First-principles data

When monoclinic ordered Ge1.5Si1.5N4 (C2, No. 5) is calculated with HSE06@PBE, the calculated band gap is 4.7 eV.
When a 2D form of Sb2Se2Te (biaxially strained in plane by +1.5%) is calculated with PET-OMAD-S (machine-learned potential), the lowest optical phonon at the zone centre (negative if imaginary) is 45.43 cm⁻¹.
We ran GGA-PBEsol on Ta2NbN3 (P3) (-2.4% uniaxial strain along [11-20], other dimensions held) and found that its energy relative to the unstrained cell is 11.70 meV/atom and its uniaxial stress, positive in tension is -13.67 GPa.
When tetragonal Pb2RuSnO6 (P4/mmm, No. 123) is calculated with MACE-MPA-0 (machine-learned potential), the volume is 13 Å³ per atom.